Computed values

## V7SiAl4C4 [#39], far pair
MACE-MPA-0 (machine-learned potential) results
interaction energy of the pair (negative for attraction): -0.105 eV

## WSi5C5N [#1], close pair
GGA-PBEsol results
remark: doubtful: the cell, or its vacuum, may be too small for this result
interaction energy of the pair (negative for attraction): 0.027 eV

## Zr10Mo10B2C13 [#1], middle pair
r2SCAN+D3(BJ)-ATM results
remark: doubtful: the cells may differ in a second way, such as a distortion that only some of them made, so their differences needn't come from the stated change
interaction energy of the pair (negative for attraction): 0.314 eV

## Pb4Cd2Sn2AsTe7 [#1], close pair
r2SCAN meta-GGA results
remark: doubtful: it includes the strain energy of another functional's geometry
interaction energy of the pair (negative for attraction): 0.096 eV

## Nb2Pt2S7Br [#8], far pair
rev-vdW-DF2 results
interaction energy of the pair (negative for attraction): 0.918 eV

## Ta4CrCo7 [#8], close pair
PET-OMat-S (machine-learned potential) results
interaction energy of the pair (negative for attraction): -0.050 eV

## Sc7WSi16 [P-1], close pair
BEEF-vdW results
remark: doubtful: it includes the strain energy of another functional's geometry
interaction energy of the pair (negative for attraction): 0.008 eV

## Sr8Cu7Pd [#25], middle pair
GGA-PBEsol results
remark: doubtful
interaction energy of the pair (negative for attraction): 0.057 eV

## Ta12MoW5 [#2], close pair
OFR2 results
remark: doubtful: it includes the strain energy of another functional's geometry
interaction energy of the pair (negative for attraction): 0.001 eV

## Ga5SiP2As3Sb [P1], close pair
GGA-PBEsol results
interaction energy of the pair (negative for attraction): -0.064 eV

## Mg12B23C [R32], far pair
HSE06 hybrid DFT results
remark: doubtful: it includes the strain energy of another functional's geometry
interaction energy of the pair (negative for attraction): -0.016 eV

## In3Ga2AlGeSb5 [Fmm2], middle pair
r2SCAN meta-GGA results
remark: doubtful
interaction energy of the pair (negative for attraction): -0.027 eV